Ge2BiSb3Te8 (space group Cm) by r²SCAN+rVV10 (remark: doubtful: it includes the strain energy of another functional's geometry) => formation enthalpy -0.12 eV/atom
Cs2NiPd2Se4 (space group Fmmm) by DFT (PBE) => formation enthalpy -0.73 eV/atom
AlTaO4 (space group Cmc21) by MACE-MPA-0 (machine-learned potential) => formation enthalpy -2.88 eV/atom
Pb2MoWO8 (space group I-4) by DFT (r2SCAN) => formation enthalpy -2.05 eV/atom
ZrTiO4 (space group C2/m) by WC (remark: doubtful: it includes the strain energy of another functional's geometry) => formation enthalpy -3.27 eV/atom [expt.: ZrTiO4 (Pbcn): formation enthalpy = -2024.1 kJ/mol (298 K)]
Y2ScIn3AlGaN8 (space group Cm) by PET-OMAD-S (machine-learned potential) => formation enthalpy -0.76 eV/atom
CsI3 (space group Pnma) by DFT (LDA) (remark: doubtful: it includes the strain energy of another functional's geometry) => formation enthalpy -1.22 eV/atom [expt.: formation enthalpy = -361 kJ/mol (orthorhombic)]
W2MoSi6 (space group C2/m) by DFT (r2SCAN) (remark: doubtful: it includes the strain energy of another functional's geometry) => formation enthalpy -0.35 eV/atom
InAu3O2 (space group Pmma) by DFT (r2SCAN) => formation enthalpy -0.13 eV/atom
D03 Fe3Ga by DFT (LDA) (remark: doubtful: it includes the strain energy of another functional's geometry) => formation enthalpy -0.13 eV/atom
KI (space group Pm-3m) by DFT (r2SCAN) (remark: doubtful: it includes the strain energy of another functional's geometry) => formation enthalpy -1.76 eV/atom [expt.: KI (Fm-3m): formation enthalpy = -327.9 kJ/mol (298 K)]
CoPtSi2 (space group P21) by DFT (PBEsol) => formation enthalpy -0.53 eV/atom
LaAu (space group Pm-3m) by RPBE (remark: doubtful: it includes the strain energy of another functional's geometry) => formation enthalpy -0.75 eV/atom
SrPbHfTiO6 (space group Pmmm) by DFT (LDA) (remark: doubtful: it includes the strain energy of another functional's geometry) => formation enthalpy -3.14 eV/atom
ordered W0.5Mo0.5Te2 (space group P21/m) by DFT (PBE) (remark: doubtful: it includes the strain energy of another functional's geometry) => formation enthalpy -0.11 eV/atom
Ge4Bi3SbSe10 (space group Pm) by TPSS (remark: doubtful: it includes the strain energy of another functional's geometry) => formation enthalpy -0.28 eV/atom